Simulation summary

Q: What does r2SCAN give for the ZrCoSn(112̄1) surface [P6̄2m, no. 189]?
A: The surface energy per unit area is 1.48 J m⁻².

Task: estimate the r2SCAN result for the (112) surface of LaNi2Si2 [I4/mmm] (no spin).
Answer: surface energy per unit area 1.43 J m⁻²

Task: estimate the r2SCAN result for the (22-1) surface of TlGa15Ge8S8 [C2].
Answer: surface energy per unit area 0.63 J m⁻²

Task: estimate the r2SCAN result for the La₂Zn₃Ga₅(103) surface [P4̄m2, no. 115].
Answer: surface energy per unit area 1.04 J m⁻²

Q: What does r²SCAN+rVV10 give for the (100) surface of yellow-phase CsSnI3 [Pnma]?
A: The surface energy per unit area is 0.21 J m⁻².

Task: estimate the r2SCAN result for the (010) surface of Ag2HgGeSe2S2 [Pmn21].
Answer: surface energy per unit area 0.15 J m⁻²

Task: estimate the r²SCAN+rVV10 result for the Ag₂HgSnTe₃S(011) surface [P1, no. 1].
Answer: surface energy per unit area 0.35 J m⁻²

Q: What does r²SCAN+rVV10 give for the (010) surface of Cs2RuO4 [Pnma]?
A: The surface energy per unit area is 0.33 J m⁻².

Q: What does r2SCAN give for the Cu₂ZnGeTeS₃(021) surface [Cm, no. 8] (remark: may be polar)?
A: The surface energy per unit area is 0.45 J m⁻².

Task: estimate the r2SCAN result for the (111) surface of CoPt3Si8 [Pm-3m] (no spin).
Answer: surface energy per unit area 0.95 J m⁻²

Task: estimate the r2SCAN result for the CaPdSn(100) surface [Pnma, no. 62].
Answer: surface energy per unit area 1.05 J m⁻²

Q: What does r²SCAN+rVV10 give for the (10-1) surface of Hg2Cd2ZnTe5 [C2]?
A: The surface energy per unit area is 0.37 J m⁻².

Q: What does r2SCAN give for the Ca₇CdZn₈O₁₆(010) surface [Cm, no. 8]?
A: The surface energy per unit area is 1.50 J m⁻².

Task: estimate the r2SCAN result for the Pd₆P(011) surface [P2₁/c, no. 14].
Answer: surface energy per unit area 1.48 J m⁻²

Task: estimate the r2SCAN result for the (01-1) surface of AgHg8Zn7O16 [P-1].
Answer: surface energy per unit area 0.30 J m⁻²

Q: What does r²SCAN+rVV10 give for the Y₃GeSe₂(001) surface [Immm, no. 71]?
A: The surface energy per unit area is 1.04 J m⁻².

Q: What does r2SCAN give for the PtAg₆(112̄0) surface [R3̄m, no. 166]?
A: The surface energy per unit area is 1.02 J m⁻².

Task: estimate the r2SCAN result for the Sr₁₆AlRh₇Ta₈O₄₈(110) surface [I4/m, no. 87].
Answer: surface energy per unit area 1.42 J m⁻²

Q: What does r2SCAN give for the NiGa₇Si₈O₂₈(011̄) surface [P1, no. 1]?
A: The surface energy per unit area is 1.31 J m⁻².

Q: What does r2SCAN give for the WC-type VN(303̄1) surface [P6̄m2, no. 187]?
A: The surface energy per unit area is 3.31 J m⁻².

Task: estimate the r2SCAN result for the NbW₇(310) surface [Im3̄m, no. 229].
Answer: surface energy per unit area 3.93 J m⁻²

Q: What does r2SCAN give for the (001) surface of Rh16W7O44(ClO4) [Fmmm]?
A: The surface energy per unit area is 1.17 J m⁻².

Q: What does r2SCAN give for the (310) surface of Ni2SiO4 [Fd-3m]?
A: The surface energy per unit area is 1.84 J m⁻².

Q: What does r2SCAN give for the (11-1) surface of SrCaCrNbO6 [Pc]?
A: The surface energy per unit area is 1.35 J m⁻².